[PBEsol] Y6Ge2Se3S (space group P-1), neutral Se vacancy (site 2 of 2), 36-atom cell, from the pure elements: E_f = 4.23 eV